Computed values

Calculations on a free-standing 1.71 nm thick (110) film of NiSi2 (Fm-3m) (9 atomic layers) with r2SCAN meta-GGA (remark: not checked against measurements) yield an excess energy over the bulk crystal (0 K) of 0.117 eV/atom and an excess energy per nominal surface area (0 K) of 1.23 J/m².